Calculated properties

Crystal, Space group, System, Theory, Remark, Result
amorphous LaAlO3, -, "reaction Al-O + H2S → Al-SH + H-O of one molecule with one Al-O bond, at one 1.73 Å bond picked for a low transition state, with the attacked Al bonded to 4 O, and the leaving O to 2 Al and 1 La at angles of 114° and 138° to the bond", r2SCAN on r2SCAN+rVV10 geometries, the same calculation in r2SCAN+rVV10 missed its lab check on reaction energies; a learned potential made the glass; other bonds change too; the search is unsure in glasses with a metal; the attacked bond doesn't fully break; includes a lasting rearrangement of the glass, E(product) − E(empty glass) − E(free molecule) 0.67 eV
cubic yttrium oxide, -, "Vac_Y-Si_Y complex, charge -1, spin 1/2, on the Y site with 6 O at a mean 2.28 Å and the Y site with 6 O at a mean 2.28 Å, about C1 symmetry, nucleus: Y with 6 O at 2.24 to 2.35 Å, 5.32 Å from the atom with the most spin", r2SCAN on HSE06 geometries, this charge is never the stable one; the isotropic part lacks core polarization, A_iso(⁸⁹Y) -0.89 MHz; ⁸⁹Y dipolar hyperfine coupling constant T (A∥ = A_iso + 2T) -0.25 MHz
"hydroxylated α-cristobalite SiO2(101) (single silanols, 4.9 OH/nm²)", -, "band of the O-H stretch of weakly hydrogen-bonded OH bonded to Si (the lower in wavenumber of 2 such; one mode per cell) at the reacting site before the step O-H* + Ru(EtCp)(dmpd) → O-Ru(EtCp)* + Hdmpd (dmpd = 2,4-dimethylpentadienyl), lateral cell size 1.6 nm²", PBEsol, "not checked against measurements; rough, from few k-points", in-plane IR intensity per cell (x + y) 540 km/mol
amorphous ternary oxide containing indium and zinc in a mole ratio of 1 to 2, -, "O atom (bonded to 3 In and 1 Zn at 1.95 to 2.59 Å), pristine, quenched model 4", r2SCAN with semicore states, such values missed their lab check; a learned potential made the glass, oxygen-17 quadrupolar coupling C_Q 3.99 MHz
diplatinum silicide, I4/mmm, "stretched along [100], otherwise unconstrained", r2SCAN, -, "lowest normal-mode frequency of a small supercell at tensile strain ε = 9.4% (centre-of-mass translations omitted, negative for an unstable mode) 1.56 THz"
amorphous indium gallium zinc oxide with an atomic ratio of In:Ga:Zn = 5:1:3, -, "In atom (bonded to 5 O; 2.75 Å from the defect) at interstitial H (charge +1; as a hydroxyl; nearest metals Zn at 2.3 Å, Zn at 2.4 Å, Zn at 2.6 Å, In at 2.8 Å and Zn at 3.0 Å)", LAK on r2SCAN geometries, "such values missed their lab check, which had only other elements; a learned potential made the glass", indium-115 quadrupolar coupling C_Q 181 MHz
amorphous ternary oxide containing gallium and zinc in a mole ratio of 5 to 1, -, "O atom (bonded to 3 Ga; 3.79 Å from the defect) at an O vacancy holding two H (charge +2; as one H on metal and a hydroxyl; the missing O was bonded to 3 Ga; nearest metals Ga at 1.6 Å, Ga at 2.6 Å, Ga at 3.0 Å, Ga at 3.3 Å and Ga at 3.3 Å)", r2SCAN, "not checked against measurements; a learned potential made the glass; without the cell's charged background, about 0.2 eV higher per unit of positive charge; with the core hole its sign may differ", initial-state O 1s core-level binding energy shift relative to the O average in the defect-free film 0.38 eV; initial-state O 1s core-level shift (CLS) from the same atom's binding energy in the pristine structure 0.46 eV
anatase titanium dioxide, -, "H_i-Mg_Ti complex, charge 0, spin 1/2, about Cs symmetry, nucleus: O with 3 Ti at 1.91 to 2.00 Å, 2.7 Å from the atom with the most spin, mean of 2 alike", r2SCAN on HSE06 geometries, this charge is never the stable one, nuclear quadrupole coupling constant of ¹⁷O -1.01 MHz; Voronoi atomic spin population ρ 0.047 electrons
"La,Cl-codoped monoclinic Hf0.5Zr0.5O2 (P21/c) with La on 6.25% of cation sites and Cl on 3.12% of anion sites", -, "zero external stress, random alloy modelled by one Hf15Zr15La2O62Cl2 SQS", r2SCAN+rVV10, -, "mean strain-clamped static permittivity, electronic plus ionic 19.7; smallest principal static relative permittivity, strain-clamped 16.7; intermediate principal value of the clamped static dielectric tensor 20.7; maximum principal static dielectric constant, strain-clamped 21.7"
hydroxylated (0001) surface of hexagonal La2O3 with 10.0 OH groups per nm², -, "Cl atom (in CH3AlCl; bonded to Al, and to La of the surface; accepting 2 H bonds from O) of the adsorbed product of the step O-H* + AlMe2Cl → O-AlMeCl* + CH4, θ = 0.83 nm⁻²", r2SCAN on r2SCAN+rVV10 geometries, "one of several forms of this termination; the surface is metastable, as it has a lower form; the product may have lower forms; a little less sure, as it converged slowly", "QTAIM charge of Cl in the presence of the core hole, including the hole's charge -0.02 e; ΔN_Bader of the adsorbate (core-hole state minus ground state, overestimates charge transfer) 0.15"
Si/Ti-terminated Ti5Si3(0001) with C in a subsurface interstitial position, -, "2.1 carbon atoms per nm², in the most stable of the sites lying up to 2.15 Å under the surface", rev-vdW-DF2, -, "lowest of the three vibrational frequencies of C (host atoms fixed) 514 1/cm; C vibrational frequency (second highest of three modes, frozen lattice) 568 1/cm; C vib. freq. (fixed host, max. of 3 modes) 571 1/cm"
"OH-terminated m-HfO2(-111) (terminal OH: 2.3 nm⁻², bridging OH: 2.3 nm⁻²)", -, "C atom (bonded to 3 H and N; one of 4 alike) of intact adsorbed SiH2(NMe2)2, θ = 0.76 nm⁻²", r2SCAN ΔSCF on r2SCAN+rVV10 geometries, not checked against measurements; a bond of the surface opens, core-level C 1s binding-energy shift (relative to C bonded to 3 H and N in gaseous SiH2(NMe2)2) -0.79 eV; initial-state part of the C 1s shift (relative to C bonded to 3 H and N in gaseous SiH2(NMe2)2) 0.19 eV; final-state (screening) part of the C 1s shift (relative to C bonded to 3 H and N in gaseous SiH2(NMe2)2) -0.98 eV
monoclinic zirconia, -, "Ta_Zr-Cl_O complex, charge 0, spin 1, on the O site with 3 Zr at a mean 2.09 Å, about C1 symmetry, nucleus: Ta with 6 O at 2.10 to 2.22 Å and 1 Cl at 2.36 Å, part of the defect and with the most spin", r2SCAN on HSE06 geometries, "transition-metal guests' couplings missed their lab check; the orbital term is left out, and may be large; the isotropic part lacks core polarization; in a test radical the isotropic part was over 25% off the all-electron value", A_dip(¹⁸¹Ta) (A∥ = A_iso + 2A_dip) 15.8 MHz
amorphous ternary oxide containing gallium and zinc in a mole ratio of 1 to 1, -, "O atom (neighbours Ga at 1.86 Å (which has 4 O), Ga at 1.89 Å (4 O), Ga at 1.89 Å (4 O)), melt-quench model no. 6, without defects, 1 eV smearing, energy calibration from the experimental ZnO peak position", LAK with a full core hole on r2SCAN geometries, not checked against measurements; a learned potential made the glass, maximum cross-section σ_max of the 1st of 2 O K-edge absorption peaks 1.15 Mb; maximum cross-section σ_max of O K-edge absorption peak 2 of 2 1.00 Mb
single Zn adatom on monolayer WS2, -, -, PBEsol, the same calculation in r2SCAN+rVV10 missed its lab check on barriers, hopping barrier along the easiest diffusion direction 0.026 eV
amorphous In-Ga oxide (In:Ga = 1:1), -, "O atom (bonded to 3 In at 2.03 to 2.10 Å), defect-free, quenched sample 5", LAK on r2SCAN geometries, such values missed their lab check; a learned potential made the glass, oxygen-17 quadrupolar coupling C_Q 4.01 MHz
theta-alumina, -, "Mg_Al, charge +1, spin 1, on the Al site with 6 O at a mean 1.93 Å, about Cs symmetry", PBEsol on HSE06 geometries, -, total aluminum spin population -0.03 electrons; total magnesium spin population -0.01 electrons; total oxygen spin population 2.03 electrons
Zr at the Σ11 (332)[1-10] symmetric tilt grain boundary in fcc Cu, -, "substituting on the most open Cu site, one solute atom per 1.20 nm²", r2SCAN, this method missed its lab check, segregation energy relative to a substitutional site in bulk Cu (negative = favorable segregation) -0.85 eV
a single Zr adatom at an A step (with a square microfacet) of Ru(0001), -, -, r2SCAN+rVV10, this method missed its lab check on barriers; the slab's magnetism may be an artefact, "activation energy for adatom hopping on the upper terrace 0.324 eV; activation energy for adatom hopping along the foot of the step 0.561 eV; hopping barrier for interlayer transport down the step, measured from the upper-edge site 0.665 eV; ΔEES for the hopping mechanism, ETS(descent) − ETS(terrace) 0.883 eV; Eex for descent of the step (from the upper edge) 0.362 eV; Schwoebel barrier for exchange at the step edge (descent saddle less terrace saddle) 0.580 eV"
transition state of the gas-phase ligand exchange Ti(N(CH3)2)2Cl2 + Al(CH3)3 → Ti(N(CH3)2)2(CH3)Cl + Al(CH3)2Cl, -, "spin multiplicity 1, reaction step 1/2", ωB97X-D3(BJ), -, Al–Cl distance (bond formed in the reaction) 2.25 Å; MBO(Al–Cl) for the bond formed during the reaction 0.62
c-indium oxide, -, "Zn_In-N_O complex, C1 geometry, q = +2", HSE06 at r2SCAN's lattice, -, nitrogen–oxygen bond distance in the defect center 1.246 Å
am-Ga2O3, -, "O atom (neighbours Ga at 1.75 Å (which has 3 O), Ga at 1.81 Å (4 O); 2.66 Å from the defect) at an O vacancy (charge +2; the missing O was bonded to 3 Ga; nearest metals Ga at 2.4 Å, Ga at 2.5 Å, Ga at 2.7 Å, Ga at 3.1 Å and Ga at 3.7 Å), broadening width 1 eV, energies corrected to reproduce the experimental peak in ZnO", r2SCAN with half a core hole, such values missed their lab check; a learned potential made the glass; includes a lasting rearrangement of the glass, O K-edge XANES peak energy (peak 5 of 5) 546.7 eV
gaseous SiF3(iPr-amd), -, "name: (N,N'-diisopropylacetamidinato)trifluorosilane", binary-encounter-Bethe (BEB) theory on Hartree-Fock orbitals with an ωB97M-V threshold, not checked against measurements, total EI cross section (70 eV) 26.7 Å²; total EI cross section (100 eV) 27.0 Å²; total EI cross section (200 eV) 22.5 Å²; total EI cross section (500 eV) 13.8 Å²; total EI cross section (1000 eV) 8.47 Å²
phosphosilicate glass (PSG) with P:Si = 1:8 (Si32P4O74 model), -, "reaction P=O + HCl → P(Cl)-OH of one molecule with one P=O bond, at one representative 1.45 Å bond, attacked P with P–O bond lengths of 1.45, 1.57, 1.58 and 1.58 Å, double-bonded O bound to 1 P", transition-state theory on r2SCAN+rVV10, not checked against measurements; the glass is a bond-switching model; may be several orders of magnitude too high; no tunnelling or back reaction, "log10 rate coefficient (s⁻¹, molecule already at the bond, 25 °C) -17.0; log10 of the number of reactions per bond per second at 25 °C when equilibrated with the gas at 1 bar -21.2"
"first TS, Si-Si cleavage of SiH2(SiH3)-SiH3 (Si cluster) by F⁻, aq.", -, "2 further explicit waters, etchant at 1 mol/L, associative path; at this point: Si-F forms", B3LYP-D4/C-PCM, -, length of the Si–Si bond to the leaving group 2.342 Å; imaginary frequency magnitude 97 1/cm; forming Si–F bond distance 2.181 Å; angle between the incoming and leaving groups at the reaction center 78 °
zinc-blende gallium antimonide, F-43m, Ag_i, HSE06 + a hydrogenic model with r2SCAN's band mass, "an unsure finite-size correction; a lower state may be missing; spin-orbit coupling matters here, and is left out; less sure for a partly filled d or f shell; this method missed its lab check", (+/0) thermodynamic transition level above the valence band edge 0.88 eV; (+/0) thermodynamic transition level below the conduction band edge 0.00 eV
zinc-blende ZnS, F-43m, K_i, HSE06, a lower state may be missing; this method missed its lab check on levels, zero-phonon energy for hole capture at a centre of charge 0 3.04 eV; lattice relaxation energy for hole capture by the 0 charge state 0.83 eV; avg. phonon energy (h⁺ capture at q = 0) 24 meV; classical energy barrier for hole capture by multiphonon emission at charge 0 1.48 eV; luminescence peak if a centre of charge 0 captures a hole radiatively 2.21 eV; FWHM at 300 K of the luminescence from hole capture by a centre of charge 0 0.50 eV
Zn migration along the N-terminated Cu(111)/TiN(111) coincidence interface, -, "4:3 coincidence cell, rotation angle 30°, TiN strained by -2.4% and -2.4%", RPBE, the same calculation in r2SCAN missed its lab check; an idealized interface, "relative energy of substitutional Zn, referenced to the most stable Zn state there 0.00 eV; excess energy of the Zn_Cu–V_Cu defect complex over the most favorable Zn state there 0.09 eV"
zinc oxide, P6_3mc, "wurtzite-type, uniaxial tension along [0001] superimposed on a constant 8 GPa hydrostatic pressure, other stresses relaxed, stress and strain excluding the hydrostatic preload", r2SCAN, -, "lowest normal-mode frequency of a small supercell at tensile strain ε = 22.5% (centre-of-mass translations omitted, negative for an unstable mode) 2.06 THz"
SiC, P63mc, "interstitial Ni at the C core of the basal 90° Shockley partial, 4H polytype, Burgers vector 1/3⟨1-100⟩, line along ⟨11-20⟩, glide plane (0001), core structure: glide set, with the single-period reconstruction, one defect per 12.3 Å of line", r2SCAN, "this method missed its lab check in Si; the clean core has a lower form, which was corrected for", binding energy to the dislocation in charge state 0 (positive = attractive) 2.27 eV
bilayer of HfSSe (Se-Hf-S from the bottom) on HfSSe (S-Hf-Se from the bottom) in AbC AbC stacking, -, "registry given bottom first, anions in caps", optB86b-vdW, not checked against measurements, interlayer shear phonon frequency with the layers treated as rigid 16.7 1/cm; ω_LBM (rigid layers) 29.7 1/cm
clean m-ZrO2(-111), -, "reaction Zr(SCH3)2* + CH3SH(g) → Zr(SCH3)3* + H* (on O) at a top Zr atom (originally bonded to 6 O), lateral cell area of 1.33 nm²", r2SCAN+rVV10, not checked against measurements; a state may be metastable, reaction energy ΔE for taking up the ligand 0.14 eV